When WIn$_{6}$O$_{12}$ [#148] is calculated with r2SCAN meta-GGA, the electron effective mass is 0.27 m_0.
We ran PBEsol+D3(BJ) on Lu$_{2}$SSe$_{2}$ [#12] (ordered variant in C2/m) and found that its electron effective mass is 0.35 m_0.
We ran DFT (PBEsol) on K2LiGaF6 [Fm-3m] (at 10 GPa) and found that its electron effective mass is 0.71 m_0.
We ran r2SCAN meta-GGA on SiO$_{2}$ (silica) [#19] and found that its electron effective mass is 0.54 m_0. In experiments on SiO2 (amorphous), the electron mass is 0.5 m_e (film, tunnelling effective mass, thermally grown thin oxide, Fowler-Nordheim tunnelling).
We ran rev-vdW-DF2 on Mo$_{2}$O$_{2}$ICl$_{7}$ [#1] ((100) plane strained biaxially by +1.5%) and found that its electron effective mass is 1.38 m_0.
We ran r2SCAN+rVV10 on Mo$_{2}$W$_{2}$Se$_{3}$Te$_{5}$ [#8] (at p = 8 GPa) (remark: doubtful) and found that its electron effective mass is 0.41 m_0.
We ran HISS on Ag2Zn2AlGaSe6 [P1] (-1.5% uniaxial strain along [010]) and found that its electron effective mass is 0.16 m_0.
We ran r2SCAN meta-GGA on FeGa3 [P42/mnm] (+1.5% uniaxial strain along [100], other dimensions held) and found that its electron effective mass is 1.00 m_0.
When ZnHgMg$_{2}$S$_{4}$ [#156] is calculated with TPSS, the electron effective mass is 0.19 m_0.
When KLi$_{2}$ICl$_{2}$ [#121] (lattice parameters set to Li$_{2}$TlICl$_{2}$ values) is calculated with DFT-LDA, the electron effective mass is 0.50 m_0.
We ran DFT (PBEsol) on AlNaSiS$_{4}$ [#82] (remark: doubtful: two programs disagree under PBEsol) and found that its electron effective mass is 1.34 m_0.
When C12H18Cd2Cl4N6Te2 [P-1] is calculated with rVV10 (remark: doubtful), the electron effective mass is 5.26 m_0.
We ran SCAN on Cs$_{2}$GeClBr$_{3}$ [#71] and found that its electron effective mass is 0.20 m_0.
When Cd4Se2STe [P1] (P1 order with 80% unlike pairs) is calculated with r2SCAN meta-GGA, the electron effective mass is 0.11 m_0.
We ran r2SCAN+D3(BJ) on C$_{6}$H$_{10}$Cl$_{4}$N$_{4}$Pt [#2] (at p = 0.5 GPa) and found that its electron effective mass is 2.59 m_0.
When Al$_{6}$Se$_{5}$S [#156] (at p = 1 GPa) is calculated with r2SCAN+D3(BJ), the electron effective mass is 0.45 m_0.
When V$_{2}$O$_{5}$ (vanadium pentoxide) [#55] (shear strain of +1.5% between the [010] and [001] directions) is calculated with r2SCAN meta-GGA, the electron effective mass is 1.01 m_0.
When MgB2O4 [I4/m] is calculated with HSE06 hybrid DFT, the electron effective mass is 0.63 m_0.
We ran LAK on C$_{16}$H$_{10}$ZnN$_{4}$O$_{2}$ [#2] (at p = 3 GPa) (remark: doubtful) and found that its electron effective mass is 5.98 m_0.
We ran HSE06 hybrid DFT on SnAl$_{4}$SiS$_{2}$ [#82] and found that its electron effective mass is 0.36 m_0.
When perovskite cesium calcium hydride [#221] is calculated with PBEsol+SOC, the electron effective mass is 0.45 m_0.
We ran TASK on TiHfYKO$_{6}$ [#216] and found that its electron effective mass is 0.60 m_0.
When Cd$_{3}$PbS$_{3}$Te [#160] is calculated with DFT (PBEsol), the electron effective mass is 0.15 m_0.
When C$_{10}$H$_{14}$O$_{4}$Pt [#2] is calculated with HSE06+D3 (remark: doubtful), the electron effective mass is 2.55 m_0.